Computed values

When Zn-S bond oxidation in an aqueous medium with H2O2 as the oxidizing agent (ZnS represented by a Zn(OH)(H2O)2-SH cluster) (microsolvated by 3 additional H2O, c(etchant) = 1 mol/L, oxidation in multiple steps) is calculated with LC-ωPBE-D3(BJ)/SMD//B3LYP-D4 (remark: this method missed its lab check; the change with temperature is unreliable; the metal has fewer neighbors than in many solids, so may react far more easily than its film; the metal may hold too few waters; ωB97M-V's barriers on metals are below measured ones), the log10 of the Eyring rate per bond in s⁻¹ (80 °C, 1 mol/L of etchant) is -11.3.
We ran optB88-vdW//rev-vdW-DF2 on adsorbed AlH(CH3)2 on the aluminum-terminated (100) surface of RuAl already bearing 11.2 CO per square nanometer (slab area 1.07 × 10⁻¹⁴ cm² per cell) (remark: the same calculation in rev-vdW-DF2 missed its lab check on clean surfaces; an adsorbed state may be short-lived; it binds differently on the clean surface) and found that its change in adsorption energy from the clean surface (positive if weaker) is 1.54 eV.
We ran r2SCAN on the (0001) facet of Si2 Ti1 (space group P6222, No. 180) (structure type C40, slab: 19.7 Å, surface cell: 1×1, relaxed, layer spacing at cleavage plane: 2.19 Å, termination: Ti + Si on each face) and found that its work function is 3.8 eV. As measured, Si2 Ti1 (Fddd) has a work function of 3.95 eV.
We ran r2SCAN+rVV10 on an epitaxial Pt film lattice-matched in plane to bare cubic TaN(100) (1 ML) (remark: depends on the slab's thickness, as the crystal is unstable; includes a change of the substrate itself; a soft, vacancy-free slab, unlike the real crystal) and found that its top layer's d-band centre relative to the Fermi level is -2.42 eV.
When the surface reaction SiHF_ads → SiH_ads + F_ads on Ti5Si3(0001), Si/Ti termination is calculated with harmonic transition-state theory on RPBE//rev-vdW-DF2 (remark: the program warned about an electronic state; the barrier may be too low, as DFT didn't follow the whole path), the log10 of the forward rate constant in s⁻¹ (200 °C) is 11.6, the log10 of the forward rate constant in s⁻¹ (300 °C) is 11.9, the log10 of the forward rate constant in s⁻¹ (400 °C) is 12.1 and the log10 of the backward rate constant in s⁻¹ (300 °C, per site at unit coverages) is 5.0.
We ran r2SCAN on the vacancy–B complex (V(Be)–B(Be)) in wurtzite BeO (space group P63mc, No. 186) (most favourable atomic arrangement for each defect charge) (remark: not checked against measurements) and found that its lowest principal value of the elastic dipole (positive if it expands the crystal) (charge +1, Fermi level at the valence band top) is -5.2 eV, its middle principal value of the elastic dipole (positive if it expands the crystal) (charge +1, Fermi level at the valence band top) is 0.2 eV and its highest principal value of the elastic dipole (positive if it expands the crystal) (charge +1, Fermi level at the valence band top) is 2.4 eV.
When Zn replacing Hf near the interface of an amorphous HfO2 layer on amorphous InGaZn4O7 (z = 1.1 Å into a-HfO2 (z = 0 at interface 2), bonding neighbors: 6 O) is calculated with r2SCAN (remark: one site in one model; a metastable level in HSE06; not converged with the cell's size; the same calculation in HSE06 missed its lab check), the transition level above valence band of amorphous InGaZn4O7 (-1/-2) is 0.43 eV.
We ran r2SCAN+rVV10//rev-vdW-DF2 on the surface reaction CH3CH2I_ads → CH2CH2I_ads + H_ads on Ru(0001) with 9.8 × 10¹⁴ cm⁻² of preadsorbed O (slab area 1.02 × 10⁻¹⁴ cm² per cell) (remark: the same calculation in rev-vdW-DF2 missed its lab check on clean surfaces' barriers; the barrier may be too high, as the path starts above the reactants' lowest state; the clean surface's value is doubtful) and found that its energy of the transition state less that on the clean surface, both relative to the gas is 1.23 eV.
We ran r2SCAN with HSE06 band edges on an Au-on-Al substitution in Al3 In1 P4 (space group P-43m, No. 215) (alloy with ordered site occupancies, growth conditions best suited to forming the defect, μ_Au − μ_Au(elemental) = -0.06 eV, μ_Al − μ_Al(elemental) = -1.24 eV) (remark: the defect may not keep this charge in a larger cell; not checked against measurements) and found that its formation energy with Fermi level at valence band top (charge +3) is 2.26 eV.
When the removal of one surface atom as NF3(g) on TaN(100) slab (cubic polymorph), initially bare, with F surface coverage of 7.8 atoms per square nanometre (periodic surface cell, 0.77 nm² in area) is calculated with r2SCAN+rVV10 (remark: not checked against measurements; an upper bound; r2SCAN+rVV10's magnetism here may be an artefact; the starting surface has a lower form), the removal energy (at the easiest site found, with any ligands taken from the surface) is 14.62 eV.
When a Ga dangling bond (backed by two As and one O) with added NH2 near the interface of Al2O3 on cation-terminated In0.5Ga0.5As(001) (In0.5Ga0.5As side of interface 2 with Al2O3 (lower In0.5Ga0.5As(001) face, cation-terminated), distance 0.3 Å) is calculated with HISS (remark: one site in one model; the site was built around H, so may be tight; a lower structure may be missing; the passivant also bonds to other atoms; not checked against measurements), the passivation reaction energy (negative if exothermic) exchanging atoms with N2 molecules and H2 molecules (Fermi level at mid-gap of In0.5Ga0.5As) is -1.19 eV and the passivation reaction energy (negative if exothermic) from NH3, releasing 1/2 H2 (Fermi level at mid-gap of In0.5Ga0.5As) is 0.03 eV.
When Cu segregated to the coincidence interface between Rh(111) and Ti(0001) (one solute atom per 1.00 nm², with Ti strained 1.6% and 1.6% to fit a 16:13 surface-cell match at 13.9° rotation) is calculated with RPBE (remark: the same calculation in r2SCAN missed its lab check; an idealized interface, with no sites tried inside the Ti; a lower structure may exist; the conductor would break within itself first), the Rice-Wang change in the work of separation per solute atom (negative if embrittling) (solute on the Rh fracture surface) is -0.20 eV.
We ran r2SCAN on a Ga atom (bonded to 5 O; 3.35 Å from the defect) at an O vacancy holding two H (charge 0; as two H on metals; the missing O was bonded to 2 In, 1 Ga and 1 Zn; nearest metals Zn at 2.1 Å, In at 2.2 Å, Ga at 2.3 Å, In at 2.4 Å and In at 3.3 Å) in amorphous InGaZnO_x (In/Ga/Zn molar ratio 1/2/1) (remark: such values missed their lab check; a learned potential made the glass) and found that its quadrupole coupling C_Q of ⁷¹Ga is -19.0 MHz and its field-gradient asymmetry η is 0.51.
When an O atom (bonded to 3 In and 2 Zn; to 3 In and 1 Zn without the defect; 3.14 Å from the defect) at an O vacancy (charge +2; the missing O was bonded to 2 In and 2 Zn; nearest metals Zn at 1.8 Å, In at 2.6 Å, Zn at 2.6 Å, In at 2.7 Å and In at 3.4 Å) in amorphous InGaZnO_x (In/Ga/Zn molar ratio 2/1/3) is calculated with LAK on r2SCAN geometries (remark: such values missed their lab check; a learned potential made the glass; includes a lasting rearrangement of the glass), the quadrupole coupling C_Q of ¹⁷O is -1.69 MHz.
We ran HSE06 ΔSCF on r2SCAN+rVV10 geometries on an O atom (bonded to H and C; donating an H bond to N) of intact adsorbed hexafluoroacetylacetone (enol) on clean AlN(10-10) (adsorption density 1.08 nm⁻²) (remark: not checked against measurements; at best metastable, as a reacted form is lower) and found that its core-level O 1s binding-energy shift (relative to O bonded to H and C in gaseous Hhfac) is -3.27 eV.
We ran r2SCAN on an isolated 0.62 nm thick (110) slab of Co1 Si1 (space group P213, No. 198) (12 atomic layers, Si-terminated on both faces and cut 0.58 Å above the next Co/Si layer, with an ordered Cl adlayer of 3.7 atoms/nm² on the top face) (remark: this method missed its lab check on elements' work functions; magnetic here, unlike the bulk, perhaps spuriously) and found that its work function (mean of the top and bottom faces) is 4.79 eV.